DFT results

| Compound | Space group | System | Functional | Remark | γ_surf [J/m^2] |
|---|---|---|---|---|---|
| α″-Fe₈N(001) surface | - | - | DFT (r2SCAN) | - | 2.38 |
| Rh2HfSn | I4/mmm | (112) surface | DFT (r2SCAN) | - | 1.42 |
| Bi₃In₂K(211) surface | #113 | - | r²SCAN+rVV10 | - | 0.45 |
| Ga₁₆Ir₇Ti₆(100) surface | #225 | - | DFT (r2SCAN) | - | 1.40 |
| Ga₆Ni₄Nd(213̄1) surface | #187 | no spin | DFT (r2SCAN) | - | 1.44 |
| Zn₇CdMg₄₀N₃₂(011) surface | #44 | - | DFT (r2SCAN) | may be polar | 1.61 |
| CuPt₂Ti(211) surface | #123 | - | r²SCAN+rVV10 | - | 2.09 |
| Hf₄GaN₃(101̄3) surface | #194 | - | DFT (r2SCAN) | - | 2.01 |
| RhZrP(210) surface | #62 | - | DFT (r2SCAN) | - | 1.69 |
| Cd₁₁Ba(112) surface | #141 | - | DFT (r2SCAN) | - | 0.73 |
| Mg2Rh3Al | Cmmm | (110) surface | DFT (r2SCAN) | - | 1.99 |
| Zn₁₆ZrGe₁₅As₈P₂₄(011̄) surface | #1 | - | DFT (r2SCAN) | - | 0.89 |
| IrCr₃(310) surface | #223 | - | DFT (r2SCAN) | - | 2.50 |
| Zr3Hg | Pm-3n | (100) surface | DFT (r2SCAN) | - | 1.82 |
| Zr13Zn2 | P-1 | (1-21) surface | DFT (r2SCAN) | - | 1.68 |
| silver indium telluride(001) surface | #115 | - | r²SCAN+rVV10 | - | 0.30 |